Computed values

Nb6Mo4CoRu (space group I4/mmm, no. 139) | DFT (PBEsol) | energy of mixing from Nb3Mo2Co and Nb3Mo2Ru in the P4/mmm structure: 8.960 meV/atom | Poisson's ratio (Hill average): 0.360 | longitudinal speed of sound in a polycrystal: 5.767 km/s | transverse speed of sound in a polycrystal: 2.695 km/s | elastic Debye temperature: 359.7 K